Calculated properties

## YCo3O6 [C2/m], holes
r2SCAN+U + spin-orbit coupling results
S (600 K, doping 1e+18 cm⁻³): 815 μV K⁻¹
S (600 K, doping 1e+19 cm⁻³): 617 μV K⁻¹
S (600 K, doping 1e+20 cm⁻³): 418 μV K⁻¹
S (600 K, doping 1e+21 cm⁻³): 220 μV K⁻¹

## AlGaSeS [P3m1, No. 156]
r2SCAN and r2SCAN+rVV10 results
n (E ⊥ c): 2.533
refractive index for polarisation parallel to the c-axis: 2.200

## SnMg₂GeN₄ [Pmn2₁, No. 31]
DFT (r2SCAN) results
Δa/a0 in percent at a ΔV/V0 of 1%: 0.31
axial strain εb (%) at a volume strain of 1%: 0.34
percent change in lattice parameter c per 1% change in volume: 0.35

## palladium arsenide (Pd₂As) [Cmc2₁, No. 36]
DFT (r2SCAN) results
phonon cutoff energy: 29 meV